First-principles data

[rev-vdW-DF2] SiH2I2 adsorbed on Co/Si-terminated CoSi(100) precovered with 1.3 iPr-amd per nm², 1.56 nm² cell, iPr-amd: N,N'-diisopropylacetamidinate: shortest bond from adsorbate Si to surface Co = 2.19 Å, shortest bond from adsorbate H to surface Co = 1.54 Å, shortest bond from adsorbate I to surface Co = 2.56 Å, longest I-Si bond length within the adsorbate = 2.68 Å, longest Si-H bond length within the adsorbate = 1.82 Å